Simulation summary

| Formula | Space group | Method | Formation energy [eV per atom] | measured |
|---|---|---|---|---|
| cubic Al12Sr8AsO24I | P-43m | DFT (r2SCAN) | -3.18 | - |
| trigonal Ti3Hf2KC4O2 | P-3m1 | DFT (r2SCAN) | -1.60 | - |
| orthorhombic Ag2O3 | Fdd2 | DFT (r2SCAN) | -0.04 | formation enthalpy = 33.89 kJ/mol |
| tetragonal Ga2Ir5Hf | P4/mmm | DFT (r2SCAN) | -0.38 | - |
| Ti3Au4C2 | R-3m | DFT (r2SCAN) | -0.60 | - |
| cubic Mo2ZnO7 | Pa-3 | DFT (r2SCAN) | -1.98 | - |
| orthorhombic CuSbN2F6 | Pnma | r2SCAN+rVV10 | -1.79 | - |
| orthorhombic SnPd3Ge2 | Pnma | DFT (r2SCAN) | -0.44 | - |
| trigonal La7Ti8Sb8O48B | P3 | DFT (r2SCAN) | -2.75 | - |
| triclinic Ga7MnAg7NaO8S8 | P1 | DFT (r2SCAN) | -1.09 | - |
| Cs4KBiTaO3 | Cmc21 | r2SCAN+rVV10 | -1.60 | - |
| CaY2V2Si3O12 | I41/acd | DFT (r2SCAN) | -3.21 | - |